First-principles data

amorphous multicomponent oxide with In, Ga and Zn cations in a mole ratio of 3:1:2, nearest metal to an H on metal at interstitial H (charge -1) by r2SCAN ΔSCF (remark: not checked against measurements; a learned potential made the glass; some sites aren't minima in HSE06; some sites include a lasting rearrangement of the glass; most sites probably have a lower form) → Ga 2p binding energy shift scatter (1σ, 4 sites where the selected atom is Ga) 0.22 eV, Zn 2p binding energy shift scatter (1σ, 10 sites where the selected atom is Zn) 0.25 eV
reaction 2 Ni(Me-amd)2(g) + SiH3CH3(g) → Ni2Si(s) + 2 HMe-amd(g) + 2 CH3NCCH2(g) + 2 CH2NH(g) + 3/2 H2(g) + CH3(g), HMe-amd: N,N'-dimethylacetamidine, Me-amd: N,N'-dimethylacetamidinate by optB88-vdW//rev-vdW-DF2 (remark: this method missed its lab check, putting depositions too far uphill) → E<sub>elec</sub>(products) − E<sub>elec</sub>(reactants) 3.88 eV, reaction free energy ΔG(T = 200 °C, p<sub>i</sub> = 1 bar for each gas) -0.58 eV, reaction free energy ΔG(T = 300 °C, p<sub>i</sub> = 1 bar for each gas) -1.42 eV, reaction free energy ΔG(T = 400 °C, p<sub>i</sub> = 1 bar for each gas) -2.25 eV
Lu3TlC (space group Pm-3m), r2SCAN structure by r2SCAN+SOC (remark: its Fermi surface is small, so slight doping could change this greatly) → specific Sharvin conductance, (001) plane 0.0222 ×10¹⁵ S/m², specific Sharvin conductance, (110) plane 0.0208 ×10¹⁵ S/m², specific Sharvin conductance, (111) plane 0.0213 ×10¹⁵ S/m²
the reaction Ta((CH3)3CN)(N(CH3)2)2* → Ta(N(CH3)2)2* + (CH3)3CN* on Si-terminated TaSi2(10-12) by harmonic transition-state theory on rev-vdW-DF2 (remark: this method missed its lab check on barriers) → log10(k<sub>1</sub>/s⁻¹), forward step, T = 200 °C -1.6, log10(k<sub>1</sub>/s⁻¹), forward step, T = 300 °C 0.9, log10(k<sub>1</sub>/s⁻¹), forward step, T = 400 °C 2.7, log10(k<sub>rev</sub>/s⁻¹) at 300 °C, per site at unit coverages -1.9
amorphous multicomponent oxide with In, Ga and Zn cations in a mole ratio of 3:1:1, In atom (bonded to 6 O; 2.58 Å from the defect) at interstitial H (charge +1; as a hydroxyl; nearest metals In at 2.4 Å, In at 2.5 Å, In at 2.6 Å, Ga at 3.1 Å and In at 3.1 Å) by LAK on r2SCAN geometries (remark: such values missed their lab check, which had only other elements; a learned potential made the glass) → ¹¹⁵In quadrupolar coupling constant C_Q -291 MHz
H-terminated Si(111) with one H per top-layer Si atom, etch step (*Si)SiH2Cl + H(g) → *Si• + SiH3Cl(g) (H• breaking the last Si-Si back bond), 1.15 nm² slab cell by HSE06-D3(BJ)//r2SCAN+rVV10 with a ωB97M-V cluster correction (remark: not checked against measurements) → adsorption energy of the reactant in the initial state, negative when bound 0.04 eV, reaction energy at infinite separation of both reactants and products -0.86 eV, energy of the adsorbed product state with respect to the separated reactants -1.19 eV, E<sub>des</sub> of the gaseous product 0.33 eV
W (space group Im-3m), free-standing 3.01 nm thick (100) film, 19 atomic layers by r2SCAN (remark: not checked against measurements) → energy per atom relative to the bulk crystal at 0 K 0.291 eV atom⁻¹, surface excess energy based on nominal area at 0 K 4.40 J/m²
gas-phase reaction [In(nPr)3]2 → 2 In(nPr)3 by PBE0-D3(BJ) (remark: the dimer is a loose pair) → 298 K dissociation enthalpy 29.4 kJ/mol, ΔrS(298 K, 1 bar) 193 J/(mol K)
the gas-phase ion-pair formation e⁻ + i-C3F7I → CF3CFICF2⁺ + F⁻ + e⁻, parent molecule: heptafluoro-2-iodopropane by B2GP-PLYP-D3(BJ)//ωB97X-D3(BJ) (remark: not checked against measurements) → thermochemical reaction threshold ΔE(0 K) 10.06 eV
beta-Si<sub>3</sub>N<sub>4</sub> (space group No. 176), substitutional O impurity at the N site adjacent to a substitutional C impurity at the Si site (O<sub>N</sub>–C<sub>Si</sub>), charge -2, spin 1/2, on the N site with 3 Si at a mean 1.74 Å, about C1 symmetry, nucleus: O with 2 Si at 1.59 to 1.64 Å, part of the defect, 2.4 Å from the atom with the most spin by r2SCAN on HSE06 geometries → ¹⁷O C<sub>Q</sub> -4.89 MHz, ∫(ρ↑ − ρ↓) dV over the atom's Voronoi cell 0.029 electrons
gas-phase reaction MoCl(OiPr)4 → Mo(OiPr)4 + Cl by PBE0-D3(BJ) (remark: a ground state's spin is unsure) → BDE at 298 K 332.7 kJ/mol, ΔrS(298 K, 1 bar) 149 J/(mol K)
bixbyite In2O3 (space group Ia-3), Cl on O's site, charge +1, atom: In with 5 O at 2.07 to 2.20 Å and 1 Cl at 2.49 Å, 2.5 Å from the defect by PBEsol ΔSCF on r2SCAN geometries (remark: such values missed their lab check, which had only other elements) → In 3d binding energy shift with respect to the corresponding site in the pristine bulk 0.67 eV, In 3d binding energy minus its site-averaged value in the defect-free lattice 0.64 eV
bare Mo(110), tetrakis(dimethylamido)hafnium adsorbed on a full inhibitor layer of acetylacetone (enol) (bound by Hacac → C5H7O2* + ½ H2; 3.3 per nm²), less one molecule per cell,, 1.54 nm² cell by rev-vdW-DF2//r2SCAN+rVV10 (remark: not checked against measurements) → molecular adsorption energy (negative if bound) -0.66 eV
H interstitial in amorphous In-Zn-O (In:Zn = 1:3), q = -1, H–Zn = 1.65 and 1.77 Å, nearest O at 2.38 Å from H by r2SCAN (remark: a learned potential made the glass; this method's wavenumbers just missed their lab check) → highest-frequency H vibrational mode (harmonic) 1622 cm^-1, QTAIM charge of H -0.44 e
4H-SiC, substitutional Sb impurity at the Si site (Sb<sub>Si</sub>), polytype: 4H, site: Si (hexagonal), charge: +1 e by r2SCAN + T-matrix (remark: not checked against measurements; the defect's scattering is probably a little low; a weak resonance can come from the cell's size) → resonance frequency for phonon scattering 4.9 THz
gaseous Zr(vinyl)4, name: tetravinylzirconium by binary-encounter-Bethe (BEB) theory on Hartree-Fock orbitals with an ωB97M-V threshold (remark: not checked against measurements; Hartree-Fock's electronic state may differ from DFT's) → Maxwellian-averaged ionization rate coefficient at an electron temperature of 2 eV 9.6e-16 m³/s, Maxwellian-averaged ionization rate coefficient at an electron temperature of 3 eV 6.9e-15 m³/s, Maxwellian-averaged ionization rate coefficient at an electron temperature of 5 eV 3.9e-14 m³/s, Maxwellian-averaged ionization rate coefficient at an electron temperature of 10 eV 1.9e-13 m³/s
adsorbed SiHCl<sub>3</sub> on bare Ir(111), associative (non-dissociative) adsorption at 0.98 nm⁻² by r2SCAN+rVV10 (remark: partly dissociated, with a bond stretched by over 18%; at best metastable, as a reacted form is lower in r2SCAN+rVV10) → surface distortion energy 0.23 eV, ΔE<sub>def</sub> of the adsorbate 4.35 eV, E<sub>int</sub> between the deformed adsorbate and surface -6.15 eV, change in nonlocal dispersion energy on adsorption -0.70 eV, zero-point vibrational energy difference upon adsorption -0.02 eV, highest normal-mode wavenumber of the adsorbate in the harmonic approximation 2236 cm^-1
RhAl (space group No. 221), freestanding 0.63-nm-thick (110)-oriented thin film, 3 layers of atoms, upper face decorated with ordered nitrogen adatoms (8 nm⁻²), J ∥ [001], T = 300 K by PBEsol on rescaled r2SCAN geometries (remark: not checked against measurements; functionals differ widely on its moments) → ballistic Landauer conductance per unit width at μ − E<sub>F</sub> = -0.2 eV 7.72 G₀/nm, ballistic Landauer conductance per unit width at μ − E<sub>F</sub> = -0.1 eV 7.00 G₀/nm, ballistic Landauer conductance per unit width at μ − E<sub>F</sub> = +0.1 eV 7.00 G₀/nm, ballistic Landauer conductance per unit width at μ − E<sub>F</sub> = +0.2 eV 5.88 G₀/nm
bare amorphous InGaZnO4, Zn atom (in C2H5Zn; bonded to C, and to 2 O of the surface) of reacted ZnEt2 (split into C2H5Zn (on O) and C2H5 (on In)), coverage 0.86 per nm² by r2SCAN ΔSCF on r2SCAN+rVV10 geometries (remark: not checked against measurements; one small patch, and a learned potential made the glass; other products may be lower) → core-level Zn 2p3/2 binding-energy shift (relative to Zn bonded to 2 C in gaseous ZnEt2) -1.20 eV, initial-state part of the Zn 2p3/2 shift (relative to Zn bonded to 2 C in gaseous ZnEt2) -0.09 eV, final-state (screening) part of the Zn 2p3/2 shift (relative to Zn bonded to 2 C in gaseous ZnEt2) -1.11 eV
hydroxylated rutile SnO<sub>2</sub>(110) with 4.7 on-top OH and 4.7 bridging OH per square nanometre, reaction OH* + CF3COOH → O2CCF3* + H2O (surface group's replacement), in-plane supercell area 1.29 nm² by r2SCAN+rVV10 (remark: sensitive to the slab's thickness) → ZPE contribution to the surface reaction barrier E<sub>a</sub>, referenced to the adsorbed reactant 0.00 eV, zero-point correction to E<sub>TS</sub>, with the separated reactants as the zero of energy 0.02 eV, zero-point vibrational contribution to ΔE<sub>ads</sub> in the pre-reaction state 0.02 eV, ZPE(separated products) − ZPE(separated reactants) -0.09 eV
gas-phase reaction Al(Me-amd)(CH3)2 → Al(CH3NC(CH2)NCH3)(CH3) + CH4, Me-amd: N,N'-dimethylacetamidinate by transition-state theory on r2SCAN-D4//PBE0-D3(BJ) with Lindemann falloff (remark: the same calculation in ωB97M-V missed its lab check on main-group rates) → log10 of the pressure-dependent rate constant in s⁻¹ at 300 °C and 100 Pa of N<sub>2</sub> -10.2
first transition state in the aqueous cleavage of the Si-H bond of SiH(SiH3)2-H (a cluster model of silicon) by F⁻, 2 further explicit waters, etchant at 1 mol/L, associative path; at this point: Si-F forms by B3LYP-D4/C-PCM → Si-H bond distance (bond to the leaving group) 1.486 angstrom, magnitude of the imaginary frequency ν‡ 93 cm^-1, length of the partially formed Si-F bond 2.150 angstrom, angle of the bond being formed to the leaving-group bond 82 °
monoclinic (P21/c) Hf0.5Zr0.5O2 with Mg on 9.38% of the cation sites and compensating vacancies on 4.69% of the O sites, stress-free, one quasi-random Zr15Hf14Mg3O61 cell by r2SCAN+rVV10 → β angle 99.1 °, volume per cation 34.41 Å^3
gaseous [(LiI)2]⁻, doublet, rearranged, anion of: lithium iodide dimer by ωB97X-D3(BJ) → Li–Li interatomic distance 4.058 angstrom, d<sub>min</sub>(Li–I) 2.471 angstrom